First-principles data

At the GGA-PBE level, RhCuAl2 in P4/mmm (-2% biaxial strain in the (001) plane) shows a density of states within about 0.2 eV of the Fermi energy of 0.291 states/eV per atom, a ⟨v_F⟩ of 7.313 10⁵ m/s, an energy relative to the unstrained structure of 5.726 meV atom⁻¹ and a ⟨σ_∥⟩ (tension positive) of -3.508 GPa.

At the AM05 level, Co₃Mn₅N₂ in Pmm2 (+2.4% shear strain between [010] and [100]) (remark: doubtful) shows a density of states within about 0.2 eV of the Fermi energy of 0.768 states/eV per atom, a spin polarization ratio near the Fermi energy of 29.11 % and a largest local magnetic moment (spin contribution) of 3.258 μB.

At the rSCAN level, a free-standing 2D crystal of WVS₂Se₂ shows a density of states within about 0.2 eV of the Fermi energy of 0.575 states/eV per atom.

According to PW91, TaZrC₂ in R-3m (-1.2% uniaxial strain along [0001]) has a density of states within about 0.2 eV of the Fermi energy of 0.278 states/eV per atom and a ⟨v_F⟩ of 7.262 10⁵ m/s.

At the DFT-LDA level, Zr₂SSe₃ in P3m1 (remark: doubtful) shows a density of states within about 0.2 eV of the Fermi energy of 0.241 states/eV per atom.

Measurements on TiAl (γ, P4/mmm) find a shear modulus of 75.7 GPa (298 K) and a Young's modulus of 175 GPa. According to GGA-PBEsol, gamma-TiAl in P4/mmm has a density of states within about 0.2 eV of the Fermi energy of 0.888 states/eV per atom, a ⟨v_F⟩ of 3.737 10⁵ m/s, a Hill-averaged shear modulus G_H of 73.08 GPa, an E_VRH of 182.4 GPa, a c11 of 210.9 GPa and a c12 of 61.25 GPa.

At the vdW-DF-C09 level, InB₃N₃Sb in Pmm2 shows a density of states within about 0.2 eV of the Fermi energy of 0.196 states/eV per atom.

According to GGA-PBEsol, Ca2CuO3 in Immm has a density of states within about 0.2 eV of the Fermi energy of 0.116 states/eV per atom.

According to optB88-vdW, ReZrS₃Te in P3m1 (+2.4% biaxial strain in the (0001) plane) has a density of states within about 0.2 eV of the Fermi energy of 0.734 states/eV per atom.

According to GGA-PBE, Co₂FeMn in P2/m (+3% uniaxial strain along [100], other dimensions held) (remark: doubtful) has a density of states within about 0.2 eV of the Fermi energy of 0.930 states/eV per atom.

At the GGA-PBEsol level, B2 MgSc in Pm-3m shows a density of states within about 0.2 eV of the Fermi energy of 1.224 states/eV per atom and a ⟨v_F⟩ of 3.058 10⁵ m/s.

According to PBE+D3(BJ), SnIn in P6₃/mmc has a density of states within about 0.2 eV of the Fermi energy of 0.511 states/eV per atom, a ⟨v_F⟩ of 10.27 10⁵ m/s, a Hill-averaged shear modulus G_H of 7.98 GPa, an E_VRH of 22.55 GPa, a c11 of 48.05 GPa and a c12 of 40.46 GPa.